Computed values

compound; system; theory; remark; ¹⁷O quadrupole coupling constant (C_Q) [MHz]
amorphous In-Ga-O with In:Ga = 2:1; O atom (bonded to 3 Ga at 1.83 to 1.93 Å), no defects, quench #3; r2SCAN with semicore states; "such values missed their lab check; a learned potential made the glass"; 6.95